1. Na2Nb3S6 [R32]: DFT (PBEsol) a-axis length 5.788 angstrom, c lattice constant 43.17 angstrom, density 4.113 g/cc, average nearest-neighbor distance ⟨dNN⟩ 2.529 angstrom, shortest bond length from Nb to its first coordination sphere 2.462 angstrom, largest Nb–ligand distance in the first coordination shell 2.476 angstrom
2. HfO8Zr3 [I-42m], -1.5% biaxial strain in the (110) plane: DFT (PBEsol) a-axis length 5.056 angstrom, c lattice constant 10.19 angstrom, density 7.396 g/cc, average nearest-neighbor distance ⟨dNN⟩ 2.069 angstrom, shortest bond length from Zr to its first coordination sphere 2.063 angstrom, largest Zr–ligand distance in the first coordination shell 2.092 angstrom